First-principles data

We ran PET-OMAD-S (machine-learned potential) on Sc incorporated on the Zr sublattice (ScZr) in ZrMoSi<sub>4</sub>C<sub>6</sub> (Pmm2) (1 of 4 replaced) and found that its substitution energy is -0.07 eV.

When Ga incorporated on the In sublattice (GaIn) in LaPd<sub>9</sub>In<sub>2</sub> (P4/mmm) (1 of 4 replaced) is calculated with PET-MAD-S 1.6 (machine-learned potential), the substitution energy is 0.14 eV.

When Mo incorporated on the Fe sublattice (MoFe) in Fe<sub>2</sub>B (diiron boride) (I4/mcm) (1 of 16 replaced) is calculated with r2SCAN (remark: doubtful: it includes the strain energy of another functional's geometry), the substitution energy is 0.91 eV.

We ran r2SCAN on Cd incorporated on the Si sublattice (CdSi) in Ti<sub>5</sub>Si<sub>3</sub> (pentatitanium trisilicide) (P6<sub>3</sub>/mcm) (1 of 12 replaced) and found that its substitution energy is 2.94 eV.

We ran r2SCAN+rVV10 on Li incorporated on the Sb sublattice (LiSb) in rhombohedral antimony(III) telluride (1 of 14 replaced) and found that its substitution energy is -0.99 eV.

When Ni substituting for Cu in CuPSe (Pnma) (1 in 8) is calculated with HSE06, the substitution energy is 0.41 eV.

We ran HSE06 on N substituting for O (site 2 of 8) in HfTi2VO8 (Cm) (1 in 32) (remark: doubtful: it includes the strain energy of another functional's geometry) and found that its substitution energy is 5.34 eV.

We ran r2SCAN+SOC on Au incorporated on the Ag sublattice (AuAg) in Y<sub>2</sub>PdAg (Fm-3m) (1 of 8 replaced) (remark: doubtful: it includes the strain energy of another functional's geometry) and found that its substitution energy is -1.29 eV.

When Li incorporated on the Ge sublattice (LiGe) (site 2 of 2) in ScGe<sub>2</sub>BiSe<sub>5</sub> (P3m1) (1 of 8 replaced) is calculated with PET-OMAD-S (machine-learned potential) (remark: doubtful: it includes the strain energy of another functional's geometry), the substitution energy is -1.22 eV.

We ran BEEF-vdW on Ag substituting for Pt in Ti2RhPtCu2Al2 (P-4m2) (1 in 4) (remark: doubtful: it includes the strain energy of another functional's geometry) and found that its substitution energy is 2.28 eV.

When Hf substituting for Y in YScPt (P31m) (1 in 9) is calculated with OFR2 (remark: doubtful: it includes the strain energy of another functional's geometry), the substitution energy is 0.59 eV.

When Lu incorporated on the Y sublattice (LuY) (next to 8 Mg and 6 Y) in SrMg<sub>5</sub>Y<sub>4</sub> (P4/mmm) (1 of 16 replaced) is calculated with PBEsol, the substitution energy is 0.19 eV.

We ran PBEsol on Sb incorporated on the Hf sublattice (SbHf) in Hf<sub>2</sub>Ge (I4/mcm) (1 of 16 replaced) and found that its substitution energy is 1.76 eV.

When Ta incorporated on the Ti sublattice (TaTi) in Ti<sub>2</sub>MoGe<sub>6</sub> (C222) (1 of 8 replaced) is calculated with HSE06 (remark: doubtful: it includes the strain energy of another functional's geometry), the substitution energy is 0.52 eV.

When Au incorporated on the Pt sublattice (AuPt) in Rb<sub>3</sub>PtH<sub>5</sub> (P4/mbm) (1 of 4 replaced) is calculated with vdW-DF-cx (remark: doubtful: it includes the strain energy of another functional's geometry), the substitution energy is 2.35 eV.

We ran SevenNet-l3i5+D3(BJ) (machine-learned potential) on Sn substituting for Ta (site 2 of 2) in Ta3N5 (Cmcm) (1 in 18) and found that its substitution energy is 3.90 eV.

We ran LDA on Sn incorporated on the Al sublattice (SnAl) (site 6 of 7) in MoAl<sub>4</sub> (Cm) (1 of 24 replaced) (remark: doubtful: it includes the strain energy of another functional's geometry) and found that its substitution energy is 0.72 eV.

When Be substituting for Ge in chalcopyrite ZnGeP2 (I-42d) (1 in 10) is calculated with MACE-MPA-0 (machine-learned potential), the substitution energy is -0.35 eV.

We ran optB88-vdW on Na incorporated on the Sr sublattice (NaSr) in Sr<sub>3</sub>Al<sub>3</sub>Ge<sub>2</sub>SbO<sub>14</sub> (P321) (1 of 6 replaced) (remark: doubtful: it includes the strain energy of another functional's geometry) and found that its substitution energy is 5.69 eV.

We ran MACE-MPA-0 (machine-learned potential) on Sb substituting for P (site 1 of 2) in hexagonal ZrP (P63/mmc) (1 in 16) and found that its substitution energy is 2.40 eV.

We ran r2SCAN on Ta incorporated on the Zr sublattice (Ta<sub>Zr</sub>) in ZrTiVN<sub>3</sub> (P3m1) (1 of 4 replaced) (remark: doubtful: the cells may differ in a second way, such as a distortion that only some of them made, so their differences needn't come from the stated change) and found that its substitution energy is 1.41 eV.

We ran r2SCAN+D3(BJ) on Cl incorporated on the Se sublattice (ClSe) (3-fold site) in Bi<sub>10</sub>Se<sub>3</sub> (R-3m) (1 of 12 replaced) and found that its substitution energy is -0.16 eV.

We ran MS-B86bl on In incorporated on the Si sublattice (InSi) in Zr<sub>2</sub>MoSi<sub>2</sub> (P4/mbm) (1 of 12 replaced) (remark: doubtful: it includes the strain energy of another functional's geometry) and found that its substitution energy is 2.29 eV.

When Fe_Mn in Sn6Mn6Y (P6/mmm) (sublattice concentration 1/18) is calculated with PBEsol, the substitution energy is -0.09 eV.